DFT results

## La2Pt4AlGeSi2 (No. 11), SL with (m, n) = (2, 2)
GGA-PBE results
average bond length from Ge to its 5 closest atoms: 2.569 Å
average bond length from Al to its 5 closest atoms: 2.538 Å